Calculated properties

1. Au3AgLa2Si4 (C222, orthorhombic): r2SCAN meta-GGA density 9.225 g/cm³, mean distance to the nearest neighbour 2.634 Å, lattice constant a 6.168 Å, lattice constant b 10.34 Å, lattice constant c 6.146 Å, mean distance from Ag to its 4 nearest neighbours 2.607 Å
2. gallia (Pnma, orthorhombic): HSE06 hybrid DFT calculated smallest direct gap 3.540 eV [lab value: Ga2O3 (β, C2/m): smallest direct gap = 4.9 eV (ARPES)]
3. B4P3Sb (P3m1, trigonal): DFT (PBEsol) (remark: without LO-TO splitting) highest zone-center phonon frequency 790 cm⁻¹
4. CoTa (Cmcm, orthorhombic): BEEF-vdW volume 14.4 Å³ per atom
5. Al6Si5 (R-3c, rhombohedral), (0001) biaxial strain, ε = -2.4%: MS-B86bl energy relative to the unstrained cell 11.82 meV/atom, mean in-plane stress, positive in tension -4.136 GPa
6. Ga2Ir (Fm-3m, cubic): r2SCAN meta-GGA bulk modulus 154 GPa
7. θ-Al2O3 (C2/m), -1.5% uniaxial strain along [010]: r2SCAN meta-GGA static dielectric constant 8.2 [lab value: unstrained Al2O3 (α, R-3c): static permittivity = 9.9 (ceramic, at 1 GHz)]
8. AuCaB (P-6m2, hexagonal): PET-OMat-S (machine-learned potential) bulk modulus 82 GPa
9. Mn2Ba3O5 (Immm, orthorhombic): r2SCAN meta-GGA (remark: not the ground state) formation energy -2.48 eV per atom
10. Ni2SrSi (R-3m, rhombohedral): DFT (PBEsol) (remark: without LO-TO splitting) highest zone-center phonon frequency 375 cm⁻¹
11. RbNa2BN2 (I4/mmm): DFT (PBEsol) static dielectric constant 9.8
12. ZnLiY4 (P4/mmm, tetragonal): r2SCAN+D3(BJ)+SOC volume 26.7 Å³ per atom
13. Y3As2Bi (P-3m1), -0.8% biaxial strain in the (0001) plane: r2SCAN meta-GGA strain normal to the (0001) plane 0.634 %
14. Ga3Rh6Zr2Hf (Immm, orthorhombic), at 5 GPa: DFT (PBEsol) density of states within about 0.4 eV of the Fermi level 0.297 states/eV per atom
15. V3S2Se3Te (Cm): r2SCAN+D3(BJ) density 5.286 g/cm³, mean distance to the nearest neighbour 2.434 Å, lattice constant a 17.20 Å, lattice constant b 3.318 Å, lattice constant c 6.668 Å, β of the conventional cell 106.3 °
16. Gd3CuO6 (P-1): r2SCAN meta-GGA net magnetic moment 2.10 μB per atom
17. SnSi3 (Pmmn, orthorhombic): r2SCAN meta-GGA volume 23.4 Å³ per atom
18. TiWTaC3 (R3, rhombohedral): vdW-DF2 density of states within about 0.2 eV of the Fermi level 0.967 states/eV per atom
19. CuAl (P6/mmm, hexagonal), +2.4% [1-100] uniaxial strain, lateral dimensions fixed: SevenNet-0 (machine-learned potential) lowest optical phonon at the zone centre (negative if imaginary) -66.48 cm⁻¹
20. BiNiSe (Pmn21, orthorhombic): r2SCAN meta-GGA density of states within about 0.4 eV of the Fermi level 0.524 states/eV per atom
21. ZrCs2Br5I (I4mm, tetragonal), (100) biaxial strain, ε = -1.6%: SevenNet-l3i5 (machine-learned potential) volume 40.2 Å³ per atom
22. Zn2SeS (Cm, monoclinic): r2SCAN+D3(BJ) calculated band gap 2.37 eV
23. Cr3Al (Fm-3m), on the lattice of Co3Al: OFR2 (remark: doubtful) density of states within about 0.2 eV of the Fermi level 0.457 states/eV per atom, mean Fermi velocity 1.995 10⁵ m/s, spin polarisation near the Fermi level -24.22 %, largest spin moment on one atom 1.924 μB
24. Zn2PtNiSr4N2 (I4/mmm, tetragonal): PET-OMat-S (machine-learned potential) shear modulus (Hill average) 26.54 GPa, Young's modulus (Hill average) 69.11 GPa, highest zone-centre vibration of the computed cell 796.2 cm⁻¹, energy of mixing from Sr2NiZnN and Sr2PtZnN in the P4/mmm structure -4.312 meV/atom, Poisson's ratio (Hill average) 0.302, longitudinal speed of sound in a polycrystal 4.045 km/s